Computed values

- Sc2ZrGa (Pmmm): DFT (PBEsol) density of states within about 0.2 eV of the Fermi level 1.268 states/eV per atom, mean Fermi velocity 2.206 10⁵ m/s, shear modulus (Hill average) 32.11 GPa, Young's modulus (Hill average) 84.59 GPa, Drude plasma energy (mean over directions) 3.397 eV, resistivity times mean free path, ρλ (mean over directions) 13.33 10⁻¹⁶ Ω m²
- Sc3GeO (Pm-3m), on the lattice of Sc3SnO: r2SCAN meta-GGA density of states within about 0.2 eV of the Fermi level 0.995 states/eV per atom, Drude plasma energy (mean over directions) 4.465 eV, resistivity times mean free path, ρλ (mean over directions) 9.150 10⁻¹⁶ Ω m²
- BaPdZn2Si (I4mm, No. 107), +4.5% shear strain between [110] and [001]: rVV10 density of states within about 0.2 eV of the Fermi level 0.464 states/eV per atom, energy relative to the unstrained cell 4.190 meV/atom, shear stress 1.383 GPa
- BaIn2AgZn (I4mm, No. 107), on the lattice of BaMg2AgZn: DFT (PBEsol) density of states within about 0.2 eV of the Fermi level 0.525 states/eV per atom
- ScSn (Cmcm): r2SCAN+D3(BJ)-ATM density of states within about 0.2 eV of the Fermi level 0.548 states/eV per atom, mean Fermi velocity 4.533 10⁵ m/s, Drude plasma energy (mean over directions) 3.670 eV, resistivity times mean free path, ρλ (mean over directions) 17.84 10⁻¹⁶ Ω m²
- Ta3N2 (R-3c): LDA (VWN) density of states within about 0.2 eV of the Fermi level 0.463 states/eV per atom
- HfSnS2Te2 (P3m1): SCAN density of states within about 0.2 eV of the Fermi level 0.209 states/eV per atom
- L21 TiCu2Al: SCAN density of states within about 0.2 eV of the Fermi level 0.388 states/eV per atom, mean Fermi velocity 5.488 10⁵ m/s
- Sr2MgIn3 (Cm, No. 8): TPSS density of states within about 0.2 eV of the Fermi level 0.425 states/eV per atom
- TiRhCo4 (F-43m, No. 216): DFT (PBEsol) density of states within about 0.2 eV of the Fermi level 1.266 states/eV per atom, spin polarisation near the Fermi level -63.93 %, shear modulus (Hill average) 97.71 GPa, Young's modulus (Hill average) 256.4 GPa, elastic constant C11 344.9 GPa, elastic constant C12 168.6 GPa
- YAu (P63/mmc, No. 194): r2SCAN meta-GGA density of states within about 0.2 eV of the Fermi level 0.589 states/eV per atom
- Ti5Ta (P-62m, No. 189): r2SCAN+rVV10 density of states within about 0.2 eV of the Fermi level 1.341 states/eV per atom
- NdOs2Al2B (P4/mmm, No. 123): r2SCAN meta-GGA density of states within about 0.2 eV of the Fermi level 0.990 states/eV per atom, spin polarisation near the Fermi level 65.33 %, largest spin moment on one atom 3.013 μB
- Hf2SiN (P63/mmc): MS2 density of states within about 0.2 eV of the Fermi level 0.323 states/eV per atom
- ZrSe (P4/nmm, No. 129), on the lattice of ZrS: HSE06 hybrid DFT density of states within about 0.2 eV of the Fermi level 0.541 states/eV per atom, mean Fermi velocity 4.761 10⁵ m/s
- LiGaTe2 (P3m1): DFT-LDA (remark: doubtful) density of states within about 0.2 eV of the Fermi level 0.326 states/eV per atom
- Mo2IrSi3 (P4/mmm, No. 123), +1% biaxial strain in the (110) plane: HSE06 hybrid DFT density of states within about 0.2 eV of the Fermi level 0.511 states/eV per atom, energy relative to the unstrained cell 2.364 meV/atom, mean in-plane stress, positive in tension 2.746 GPa
- Sc2AgCu (Cmcm): AM05 density of states within about 0.2 eV of the Fermi level 0.770 states/eV per atom
- HfTiN (P4/nmm, No. 129): DFT-LDA density of states within about 0.2 eV of the Fermi level 0.586 states/eV per atom
- NbF4 (I4/mmm, No. 139): r2SCAN+rVV10 density of states within about 0.2 eV of the Fermi level 0.457 states/eV per atom
- Y2Ni2Te (P-6m2, No. 187): HSE06 hybrid DFT density of states within about 0.2 eV of the Fermi level 0.669 states/eV per atom, shear modulus (Hill average) 19.12 GPa, Young's modulus (Hill average) 53.09 GPa, elastic constant C11 109.5 GPa, elastic constant C12 67.27 GPa, elastic constant C13 57.66 GPa
- Nb2Pt (I4/mcm), at 12 GPa: r2SCAN+SOC density of states within about 0.2 eV of the Fermi level 0.835 states/eV per atom
- Ni7Cu (Fm-3m, No. 225), on the lattice of Ni7Ag: HSE06 hybrid DFT density of states within about 0.2 eV of the Fermi level 0.342 states/eV per atom, spin polarisation near the Fermi level -22.06 %, largest spin moment on one atom 1.076 μB
- BaCaRh2Ge2 (P4mm, No. 99): SCAN density of states within about 0.2 eV of the Fermi level 0.497 states/eV per atom